First-principles data

Lu2ZrO5 (space group Cmcm, no. 63) by r2SCAN0 -> calculated band gap 6.8 eV
Ag2CdSiTe4(110) surface (space group I-4, no. 82) by r²SCAN -> surface energy 0.4 J/m2
Ti7Al (space group P-6m2) by r²SCAN -> net magnetic moment 0.0 μB/atom
LaCr3O6 (space group Cmcm, no. 63) by r2SCAN+U -> energy above competing phases 44 meV/atom
Sc2WC2N (space group P63/mmc, no. 194) by r²SCAN -> formation energy -1.0 eV/atom
Cu2ZnSiTeS3 (space group Cm, no. 8) by Boltzmann equation in r2SCAN -> share of the lattice thermal conductivity that is tunnelling between modes at 300 K by the Boltzmann equation in r2SCAN 1.70 %, ratio of the best direction's lattice thermal conductivity to the worst's at 300 K by the Boltzmann equation in r2SCAN 1.27, lattice thermal conductivity in its worst direction at 300 K by the Boltzmann equation in r2SCAN 5.11 W/(m K), mean width of the phonons, as a share of their frequency, in r2SCAN at 300 K 2.9 %, mean lattice thermal conductivity in r2SCAN at 300 K 5.65 W/(m K)
Mg8Ni3Mn2O13 (space group P-1, no. 2), temperature: 300 by Boltzmann equation in PET-OMat, on a structure that the potential relaxed and DFT didn't (remark: without scattering by spins) -> lattice thermal conductivity along b at 300 K by the Boltzmann equation in a learned potential 10.12 W/(m K), lattice thermal conductivity along c at 300 K by the Boltzmann equation in a learned potential 8.49 W/(m K)
Cu6MnTaS8 (space group P-4m2, no. 115) by r²SCAN -> volume 20 Å³/atom
GaVO4 (space group Pa-3) by HSE -> calculated band gap 5.3 eV
LaBiTe5 (space group Cmcm) by r2SCAN+D4, from the optical spectrum -> plasma energy of the free electrons 5.40 eV
Mg3Ta6O11 (space group P-3m1, no. 164), temperature: 300 by r²SCAN -> lattice thermal conductivity along c at 300 K by the Boltzmann equation in r2SCAN 13.77 W/(m K)
SrCaSnSiO4I2 (space group P-1, no. 2) by r²SCAN -> formation energy -2.5 eV/atom
Cr4Ti5GeO18 (space group P-1, no. 2) by r2SCAN+U (remark: without LO-TO splitting) -> highest zone-center phonon frequency 835 cm-1
Cu4ZnSn (space group F-43m, no. 216) by r²SCAN -> shear modulus 54 GPa, Young's modulus 142 GPa
silver(I) nitrate (space group P212121, no. 19) by HSE06+D3 -> formation energy -0.2 eV/atom; vs measured: AgNO3 (Pbca): formation enthalpy -124.4 kJ/mol, or -0.2579 eV/atom (298 K)
InBi3 (space group R-3m) by r2SCAN+rVV10 -> net magnetic moment 0.0 μB/atom